When orthorhombic Y₃TaO₇(010) deposited on orthorhombic LiC(011) is calculated with r2SCAN+rVV10, the work per unit area to separate the interface into two free surfaces is 0.797 J/m², the shortest film–substrate distance is 1.77 Å and the interfacial dipole shift is 1.09 eV.
We ran r2SCAN+rVV10 on P-3m1 Ni2In3(0001) on F-43m GaP(111)B (remark: this method failed a lab check: work of separation) and found that its work per unit area to separate the interface into two free surfaces is 1.72 J/m².
We ran r2SCAN+rVV10 on orthorhombic BaBr₂(100) deposited on rhombohedral Al₂O₃(011̄2), lattice match 3 and found that its work per unit area to separate the interface into two free surfaces is 0.626 J/m², its shortest film–substrate distance is 2.56 Å and its interfacial dipole shift is 0.231 eV.
We ran r2SCAN+rVV10 on face-centered cubic Au(100) deposited on orthorhombic Rh₂S₃(100) (remark: this method failed a lab check: work of separation) and found that its work per unit area to separate the interface into two free surfaces is 1.43 J/m².
We ran r2SCAN+rVV10 on cubic Bi₄Si₃O₁₂(100) deposited on hexagonal BeO(112̄0) and found that its work per unit area to separate the interface into two free surfaces is 0.824 J/m², its shortest film–substrate distance is 1.58 Å and its interfacial dipole shift is -0.643 eV.
We ran r2SCAN+rVV10 on orthorhombic Nb₂B₃(010) deposited on cubic SrPd₂(110) and found that its work per unit area to separate the interface into two free surfaces is 3.10 J/m², its shortest film–substrate distance is 2.54 Å and its junction contact potential is 0.577 eV.
We ran r2SCAN+rVV10 on Fm-3m Rb2PtCl6(111) on P63/mmc InSe(0001) and found that its work per unit area to separate the interface into two free surfaces is 0.223 J/m², its shortest film–substrate distance is 3.45 Å and its interfacial dipole shift is -0.212 eV.
We ran r2SCAN+rVV10 on cubic RuAl(111) deposited on rhombohedral Bi₂Te₂Se(0001) (remark: this method failed a lab check: work of separation) and found that its work per unit area to separate the interface into two free surfaces is 2.63 J/m².